Simulation summary

Co3Pb (Cmcm)
functional: SOGGA11
D(E) averaged from about 0.2 eV below to about 0.2 eV above E$_{F}$: 1.200 states/eV per atom
spin polarisation near the Fermi level: -42.29 %
largest local spin magnetic moment μ$_{spin}$: 1.597 μ_B

monoclinic Ti$_{5}$Co$_{2}$ (C2/c), uniaxial [010] strain of +2%, laterally clamped
functional: DFT (PBEsol)
energy relative to the unstrained structure: 3.493 meV/atom
axial stress under uniaxial loading (tensile positive): 3.703 GPa

Cs2U2O7 (C2/m), +1.5% biaxial strain in the (001) plane
functional: r2SCAN meta-GGA
V/N: 20.2 Å^3/atom

Mg2HfZrRh2Ga2 (P-4m2)
functional: PET-OMat-S (machine-learned potential)
stiffness matrix element C44: 50.27 GPa
VRH Poisson's ratio: 0.356
longitudinal wave speed c$_{L}$ in a polycrystal: 4.567 km/s
polycrystalline shear wave velocity: 2.162 km/s
Θ$_{D}$ (elastic): 279.4 K